Simulation summary

Pb6Y2HfSn2Te13 (P-1) by r2SCAN+rVV10 -> shear modulus 21 GPa, Young's modulus 53 GPa
Nb5Sb4 (I4/m) by DFT (r2SCAN) -> shear modulus 51 GPa, Young's modulus 130 GPa
K2InIO6 (Fm-3m) by DFT (r2SCAN) -> shear modulus 80 GPa, Young's modulus 201 GPa
WRe4C3 (P63/mmc) by DFT (r2SCAN) -> volume 11.3 Å³ per atom
KNb4Si8N16 (P-6m2), (0001) surface, slab: large by learned potential, on a structure that it relaxed and DFT didn't -> adsorption energy of O by a learned potential, on a structure that it relaxed and DFT didn't 0.68 eV
CsCdAs (P-6m2) by r2SCAN+rVV10 -> volume 34.2 Å³ per atom
BaHgSe (P63/mmc) by r2SCAN+rVV10 -> shear modulus 19 GPa, Young's modulus 50 GPa
Ca3Hf2O7 (Cmc21) by hybrid DFT (HSE06) -> calculated least direct gap 6.26 eV, calculated band gap with spin-orbit coupling 6.14 eV
Sc11Ni8Bi11 (C2), (010) surface by RPBE -> adsorption energy of C by RPBE 2.51 eV
CaMgAl4C4 (P-3m1) by evGW0 from r2SCAN -> least direct gap by evGW0 2.97 eV
Li4Pd2SnGe (R3m) by r2SCAN+rVV10 -> calculated band gap 0.00 eV
La5Zn2O2 (Ima2) by r2SCAN+rVV10 -> magnetic moment 0.00 μB per atom
Ti6PdAu (Pm-3) by DFT (r2SCAN) -> magnetic moment 0.00 μB per atom
LiGdGeSiN4 (I-4) by hybrid DFT (HSE06) (remark: the magnetic order is undecided) -> largest atomic moment 6.90 μB, magnetisation 0.00 T, lead of parallel spins over the best other order 0.0 meV per magnetic atom
LiGdSi2N4 (I-4), (102) surface by DFT (r2SCAN) -> surface energy 1.93 J/m²
Cd14TiTe16 (P-421m), (001) surface by r2SCAN+rVV10 (remark: may be polar) -> surface energy 1.00 J/m²
Si31P2Se31S32 (P1) by optB86b-vdW -> density 3.08 g/cm³, energy above competing phases 30 meV/atom
Mn3MoN4 (I-42m) by DFT (r2SCAN) -> density 5.36 g/cm³, energy above competing phases 16 meV/atom, cohesive energy 4.91 eV/atom
ScCuGe (P-62m), (11-21) surface by DFT (r2SCAN) (remark: on the CuGe side of (11−21), nearest to Ge and Sc) -> energy of NH3's fragments side by side in r2SCAN -1.79 eV
GeIr2O6 (Cmmm) by DFT (r2SCAN) -> formation energy -1.19 eV per atom
CsPb26Se26Br (Fm-3m), (110) surface by DFT (r2SCAN) -> surface energy 0.29 J/m²
Mg2CdZn2S5 (Pm) by hybrid DFT (HSE06) -> calculated least direct gap 3.17 eV
Sc2In2N (R-3m), (0001) surface by DFT (r2SCAN) -> work function 4.38 eV
BiMg2AlMo6O24 (R3) by DFT (r2SCAN) -> formation energy -2.17 eV per atom
As4S3 (Pnma), (201) surface by r2SCAN+rVV10 -> surface energy 0.19 J/m²
BaCu2O4 (I41/a) by r2SCAN+U -> density 5.85 g/cm³, energy above competing phases 47 meV/atom
TaNiP (Pnma) by DFT (r2SCAN) -> volume 12.7 Å³ per atom
Al3RhO6 (Pc) by DFT (r2SCAN) -> shear modulus 137 GPa, Young's modulus 347 GPa
K3Mn2H2Cl5 (Immm) by hybrid DFT (HSE06) -> calculated least direct gap 4.51 eV
CoTaTe4 (Pmn21) by r2SCAN+rVV10 -> shear modulus 22 GPa, Young's modulus 54 GPa
Mn3Ni3Al2 (R3m), neutral manganese vacancy (V_{Mn}), Mn-rich conditions by DFT (r2SCAN) -> formation energy 0.16 eV
BiAsO3 (Pna21) by DFT (r2SCAN) -> volume 17.1 Å³ per atom